| Formula | Space group | System | Functional | Remark | Result |
|---|---|---|---|---|---|
| AlSc4InN6 | P3m1, No. 156 | - | r2SCAN | - | enthalpy of formation -1.63 eV per atom |
| Ti2ZnN MAX phase | - | (0001)-plane biaxial strain: +2% | HSE06 | - | computed band-gap energy 0.00 eV |
| CaLuSe2 | R-3m, No. 166 | - | SevenNet-l3i5 (machine-learned potential) | - | lowest zone-centre optic mode frequency (negative when imaginary) 107.1 cm⁻¹ |
| InGa3AlN5 | R3m | - | PBEsol | without LO-TO splitting | top zone-centre optical mode 763 cm⁻¹ |
| CaMg2Se3 | P-3m1 | - | MACE-MPA-0+D3(BJ) (machine-learned potential) | - | lowest zone-centre optic mode frequency (negative when imaginary) 83.65 cm⁻¹ |
| 1T-ZrTe2 | P-3m1, No. 164 | uniaxially strained by +2% along [11-20] | BEEF-vdW | - | average volume per atom 32.5 Å³ per atom |
| Zr2Ta2Rh | I4/mmm | - | LDA | - | enthalpy of formation -0.33 eV per atom |
| AgAl6 | C2/m, No. 12 | - | PBEsol | - | average volume per atom 16.3 Å³ per atom |